harmonic transition-state theory on optB88-vdW//rev-vdW-DF2 gives the reaction Rh(acac)3* → Rh(acac)2* + acac* on Rh(211) precovered with 5.6 O per nm² (1.78 nm² cell, acac: acetylacetonate) (remark: the same calculation in rev-vdW-DF2 missed its lab check on clean surfaces' barriers; any barrier to entering the layer is left out; DFT didn't follow the whole path; may be too fast, as any rise to the separated fragments isn't counted) a log10(reaction probability per collision from the gas) at 300 °C, site blocking by the layer ignored of -0.1. G0W0@ωB97X-D3(BJ)//ωB97X-D3(BJ) predicts that gaseous SiCl3(OtBu) (name: (tert-butoxy)trichlorosilane) has an ionization energy of occupied level 7, counted from the highest, degenerate levels grouped of 12.9 eV, an ionization energy of occupied level 8, counted from the highest, degenerate levels grouped of 13.2 eV, an ionization energy of occupied level 9, counted from the highest, degenerate levels grouped of 13.6 eV, an ionization energy of occupied level 10, counted from the highest, degenerate levels grouped of 14.1 eV, an ionization energy of occupied level 11, counted from the highest, degenerate levels grouped of 14.4 eV and an ionization energy of occupied level 12, counted from the highest, degenerate levels grouped of 14.9 eV. PBEsol on HSE06 geometries gives a C_{O}-C_{Al} pair in α-aluminum oxide in R-3c (charge 0, spin 1/2, about C1 symmetry, nucleus: O with 1 C at 1.36 Å and 3 Al at 1.93 to 2.23 Å, 2.36 Å from the atom with the most spin) an isotropic hyperfine interaction with the oxygen-17 nucleus of -13.9 MHz, a ¹⁷O anisotropic hfi parameter (A∥ − a)/2 of -4.95 MHz, an oxygen-17 quadrupole coupling constant (QCC) of -8.19 MHz and a Voronoi atomic spin population ρ of 0.022 electrons. PBEsol at r2SCAN's lattice gives a Hᵢ-S_{As} pair in gallium arsenide (GaAs) (trigonal C_3v center, charge q = 0) a defect bond length d_H-Ga from a single-k-point calculation in the 64-site supercell of 1.631 Å and an average S–Ga bond length (3 bonds of the defect S, 64-site supercell, single k-point) of 2.383 Å. optB86b-vdW on r2SCAN geometries gives dissolved Bi in Cu in Fm-3m (remark: the same calculation in r2SCAN missed its lab check on differences between solutes) an equilibrium activation energy for diffusion by the vacancy mechanism, relative to its most stable site of 1.39 eV. transition-state theory on r2SCAN+rVV10 with PBEsol's prefactor gives an isolated Os adatom on Hf(0001) (remark: this method missed its lab check on barriers; the program warned about an electronic state; the slab's magnetism may be an artefact) a surface-diffusion hop rate per path, lowest-barrier direction, 25 °C of 2.5e+08 s⁻¹, a surface-diffusion hop rate per path, lowest-barrier direction, 100 °C of 1.7e+09 s⁻¹, a surface-diffusion hop rate per path, lowest-barrier direction, 250 °C of 1.4e+10 s⁻¹ and a surface-diffusion hop rate per path, lowest-barrier direction, 400 °C of 4.7e+10 s⁻¹. rev-vdW-DF2//r2SCAN+rVV10 gives the removal of one surface atom as SiBr3(g) on initially bare Si(100), with buckled dimers (p(2×2)), after adsorbing 6.8 HBr per nm² (1.18 nm² cell) (remark: not checked against measurements; a rebuilt layer, which a real surface needn't reach; an upper bound) a minimum removal energy over the sites sampled, any ligands coming from the surface of 2.99 eV. r²SCAN gives a single F atom inserted into amorphous Ta₂N (in one cell, at the highest saddle of the easiest endless path, with nearby atoms Ta 2.00, Ta 2.18, N 2.23, Ta 2.39, Ta 2.43 Å away, without zero-point energy) (remark: not checked against measurements; a site's energy may be too low, if the glass itself settled; a most stable site has a host atom moved to another place, and a lower one may have been missed; for H in metallic glasses such barriers are mostly above the measured ones; a learned potential made the glass) an energy barrier to diffusion E_diff of 2.55 eV. HSE06 predicts that K on Zn's site in MgZnSe2 in P-4m2 (an ordered alloy) (remark: a lower state may be missing; a charge may not be stable; the host's gap may be too narrow; not checked against measurements) has an ε(0/+) − E_v of 0.46 eV, an E_c − ε(0/+) of 2.49 eV, an ε(-/0) − E_v of 0.49 eV and an E_c − ε(-/0) of 2.45 eV. HSE06 gives an O vacancy holding one H (charge 0; as H on metal; the missing O was bonded to 2 Ga and 2 Zn; nearest metals Ga at 1.8 Å, Ga at 2.0 Å, Zn at 2.1 Å, Zn at 2.7 Å and Zn at 2.8 Å) in amorphous GaZnO_x (Ga/Zn = 2/1) (remark: not checked against measurements; a learned potential made the glass) an excess energy over the mean of the next higher and next lower charge states (positive means never the ground state) of 0.71 eV. HSE06 predicts that F on O's site in ZrSiO4 in I41/amd (charge 0, spin 1/2, about Cs symmetry, nucleus: Si with 4 O at 1.62 to 1.63 Å, 3.54 Å from the atom with the most spin) (remark: this charge is never the stable one; the isotropic part lacks core polarization) has an A_iso(²⁹Si) of -10.7 MHz and an A_dip(²⁹Si) (A∥ = A_iso + 2A_dip) of -0.70 MHz. r2SCAN+rVV10//rev-vdW-DF2 gives the elementary step Al(C₂H₅)Cl₂* → AlCl₂* + C₂H₅* on the Al-terminated D0₂₃-ZrAl₃(110) slab (remark: the same calculation in rev-vdW-DF2 missed its lab check; no saddle was found on the path; the top lies below the separated reactants or products) an activation energy along the proposed path, from the adsorbed reactant of 0.30 eV and a highest energy on the proposed pathway, relative to the vapour-phase reactant of -1.81 eV. r2SCAN+rVV10 gives a surface Mo atom (bonded to 10 Mo, and to O of the adsorbate; 0.1 Å above the adsorbate-free surface's top heavy atom; one of 2 alike) beside intact adsorbed SiPh(OMe)3 on bare (110)-oriented molybdenum surface (surface coverage 0.65 nm⁻²) a minimum bond distance r_min(Mo–Mo) of 2.71 Å, a largest bond length d(Mo–Mo) of 3.18 Å and a surface–adsorbate Mo–O bond length of 2.27 Å. r²SCAN predicts that AlAs in F-43m (under a constant hydrostatic tension of 2 GPa, in tension along [111], other stresses relaxed, stress and strain counted from the hydrostatic state) has a σ_true at 15% tensile strain of 12.8 GPa and a σ_true at 17.5% tensile strain of 12.5 GPa. HISS gives substitutional S on the Si site near the interface in the HfO₂/SiO₂/Si₀.₇₅Ge₀.₂₅(001) stack, Si₀.₇₅Ge₀.₂₅ strained to Si (depth 2.5 Å in Si₀.₇₅Ge₀.₂₅ from interface 1, upper Si₀.₇₅Ge₀.₂₅(001)/SiO₂ interface) (remark: one site in one model; shallow levels aren't counted; includes a wider rearrangement of the stack) a preferred charge state in the p-type limit (Fermi level at the Si₀.₇₅Ge₀.₂₅ VBM) of 2 e and a favored charge state under n-type-limit conditions, E_F = E_C of Si₀.₇₅Ge₀.₂₅ of 0.00 e. optB88-vdW//rev-vdW-DF2 gives the reaction Ni(tmeda)Cl2* → Ni(CH3N(CH2)CH2CH2N(CH3)CH3)Cl2* + H* on Ni/Si-terminated NiSi(111) precovered with 3.9 I per nm² (1.54 nm² cell, tmeda: tetramethylethylenediamine) (remark: the same calculation in rev-vdW-DF2 missed its lab check on clean surfaces' barriers; the barrier may be too high, as the path starts above the reactants' lowest state; the barrier may be too low, as DFT didn't follow the whole path; it binds differently on the clean surface) a transition-state energy relative to that on the clean surface, both referenced to the gas phase of 0.76 eV. RPBE//rev-vdW-DF2 gives the reaction NiCp(NO)* → Ni(NO)* + (Cp)* on Ni-terminated δ-Ni2Si(100) (axes b < a < c) precovered with 13.4 Si per nm² (periodic surface cell of 1.05 square nanometres) (remark: an adsorbed state may be short-lived; the barrier may be too high, as the path starts above the reactants' lowest state; the surface itself rearranges; DFT didn't follow the whole path) a barrier height from the adsorbed reactant to the transition state of 1.31 eV. DD-r2SCAN gives Hg_{Ga} in CuAu-I ordered In₀.₅Ga₀.₅As in P-4m2 (ordered alloy, lowest-energy configuration for each charge state) (remark: not checked against measurements) a minimum eigenvalue of the elastic dipole tensor P(q = -1), electron chemical potential at the VBM (positive for a defect that expands the host) of 3.7 eV, a P_2 (principal elastic dipole components ordered P_1 ≤ P_2 ≤ P_3, positive = expansive), q = -1, E_F = E_VBM of 3.7 eV and a largest principal value of the elastic dipole tensor in charge state -1 with the Fermi level at the VBM (positive for lattice expansion) of 5.4 eV. LAK on r2SCAN geometries gives a Ga atom (bonded to 4 O at 1.83 to 1.92 Å) in amorphous InGaO_x (In/Ga = 1/5) (pristine, quenched model 4) (remark: such values missed their lab check; a learned potential made the glass) a ⁷¹Ga quadrupole coupling constant (C_Q) of 27.0 MHz. r2SCAN+rVV10 gives a C atom (bonded to 3 H and N; one of 6 alike) of intact adsorbed SiH(NMe2)3 on clean m-ZrO₂(-111) (surface coverage 0.75 nm⁻²) a length of the shortest carbon–hydrogen bond of 1.09 Å, a longest C–H bond length of 1.10 Å, a d_C-N of 1.44 Å and a vertical offset Δz from the highest non-H atom of the pre-adsorption surface of 3.0 Å. r2SCAN+rVV10 predicts that the band of the O-H stretch of hydrogen-bonded OH bonded to two Hf (the higher in wavenumber of 2 such; one mode per cell) at the reacting site before the step O-H* + O-MoO2Cl* → (O)2MoO2* + HCl (earlier: MoO2Cl2 binds at O-H and loses Cl as HCl) on hydroxylated monoclinic HfO2(-111), with 2.3 terminal OH and 2.3 bridging OH per nm² (1.3 nm² cell) (remark: other bonds also changed, which the equation doesn't show) has a ⟨d⟩ of the stretching bonds of 0.969 Å, a bond-projected interatomic force constant in Cartesian coordinates of 46.0 eV/Å² and a H···O hydrogen-bond length of 2.10 Å. LAK on r2SCAN geometries gives In2O3 (Ia-3) with Sc on 1.56% of the In sites (4.8×10²⁰ cm⁻³) (periodic array of neutral dopants, site beside 6 O, at the undoped r2SCAN lattice, site symmetry 2, no spin-orbit coupling) (remark: not checked against measurements; another form is close in energy, and other methods may prefer it) an electron–dopant coupling strength (RMS matrix element × cell volume, Δk = 0.54 Å⁻¹, 0.99 eV from the CB edge) of 66 eV Å³. G0W0@ωB97X-D3(BJ)//ωB97X-D3(BJ) gives gaseous guan (name: the neutral radical of the N,N'-diisopropyl-2-dimethylamidoguanidinato ligand) (remark: not checked against measurements) an ionization energy of occupied level 19, counted from the highest, degenerate levels grouped of 15.7 eV, an ionization energy of occupied level 20, counted from the highest, degenerate levels grouped of 16.7 eV, an ionization energy of occupied level 21, counted from the highest, degenerate levels grouped of 17.5 eV, an ionization energy of occupied level 22, counted from the highest, degenerate levels grouped of 19.1 eV, an ionization energy of occupied level 23, counted from the highest, degenerate levels grouped of 19.6 eV and an ionization energy of occupied level 24, counted from the highest, degenerate levels grouped of 21.5 eV. r²SCAN predicts that an O atom (bonded to 3 In; 3.07 Å from the defect) at interstitial H (charge +1; as a hydroxyl; nearest metals In at 2.6 Å, In at 2.7 Å, In at 2.7 Å, In at 2.9 Å and In at 2.9 Å) in a-In₂O₃ (remark: such values missed their lab check; a learned potential made the glass) has a NQCC C_Q for ¹⁷O of 5.52 MHz and a η_Q of 0.04. ωB97M-V/C-PCM//B3LYP-D4 predicts that the aqueous cleavage of the Si-N bond of Si(OH)2F-NHSiH3 (a cluster model of silicon nitride) by OH⁻ with N(CH3)4⁺ (3 further explicit waters, etchant at 1 mol/L, its parts already together, associative path) (remark: this method missed its lab check; ωB97M-V's Si-N barriers are far below those from measured etch rates) has a Gibbs free energy barrier at 25 °C (largest rise from the reactants or any preceding minimum) of 46.5 kJ/mol and a per-bond log10 TST rate (rate in s⁻¹) for 1 M preassociated etchant at T = 25 °C of 4.6. HSE06-D3//r2SCAN+rVV10 gives H₂ adsorbate on a clean GaN(10-10) substrate (coverage 1.01 per nm², reacted: split into H (on N) and H (on Ga), 1 H-H bond opened) (remark: not checked against measurements; other products may be lower) an energy of reactive adsorption from the gas phase, negative for exothermic adsorption of -1.52 eV. ωB97M-V//r2SCAN+rVV10 predicts that the ligand transfer F* + AlCl3 → Cl* + AlFCl2, which hands Cl to a top Hf atom (originally bonded to 6 F) on HfF₄(100) slab (in-plane supercell area: 1.52 nm2) (remark: r2SCAN+rVV10 missed its lab check on barriers; a more strongly bound state lies off this path) has an effective activation energy E_a,eff (largest uphill climb from any state to a later one, desorption included) of 1.99 eV. transition-state theory on r2SCAN+rVV10 gives the reaction SbH* → Sb* + H* (decomposition of an adsorbed fragment; the group's H moves to a surface Ge atom that is three or more bonds from its site) bridging neighbouring atoms of two dimers in one row (Ge and Ge) on otherwise clean Ge(001)-2×1 (2.56 nm² cell) (remark: this method missed its lab check on barriers) a log10 of the rate constant in s⁻¹ at 300 °C of 3.3, a log10 of the rate constant in s⁻¹ at 400 °C of 4.8 and a log10 of the rate constant in s⁻¹ at 500 °C of 6.0. HSE06 predicts that a V_{Al}-Hf_{Al} pair in aluminum nitride (AlN) (charge +1, spin 3/2, about Cs symmetry, nucleus: Al with 4 N at 1.87 to 1.88 Å, 1.88 Å from the atom with the most spin, mean of 2 alike) (remark: the ground state is unsure; the isotropic part lacks core polarization) has a ²⁷Al isotropic hyperfine coupling constant of -9.72 MHz and a ²⁷Al anisotropic hyperfine constant b (A∥ = a + 2b) of 0.36 MHz. r2SCAN+rVV10 gives the band of the skeletal bend at C bonded to three C and N (mixed with the rock of CH3 bonded to C; the 2nd highest in wavenumber of 3 such; one mode per cell) at the reacting site before the step O-SiH2(NHtBu)* + H2O → O-SiH2(OH)* + tBuNH2 (earlier: SiH2(NHtBu)2 binds at O-H and loses NHtBu as tBuNH2) on InGaZnO₄ (amorphous, surface OH: 6.9 nm⁻²) (slab model with a cell area of 1.2 nm²) (remark: not checked against measurements; one small patch, and a learned potential made the glass) an infrared intensity per cell for polarization perpendicular to the surface of 0.0 km/mol. PBEsol on r2SCAN geometries gives Au_Hf in a-Hf₄₁Si₁₁N₄₈ (arithmetic mean over sites) (remark: not checked against measurements; a learned potential made the glass; some hops end in hardly any well; sites were chosen for an easy hop of the host's atom) an energy barrier for hopping into an adjacent Hf vacancy of 0.59 eV. r²SCAN predicts that Ir impurity in zirconium carbide (ZrC) in Fm-3m (chemical potentials bounded by the elemental phases or spontaneous vacancy formation, competing compounds not considered) (remark: not checked against measurements) has a Zr-rich equilibrium activation enthalpy of interstitial diffusion, with its most stable site as the zero of energy of 4.91 eV and a C-rich equilibrium activation enthalpy of interstitial diffusion, with its most stable site as the zero of energy of 6.05 eV.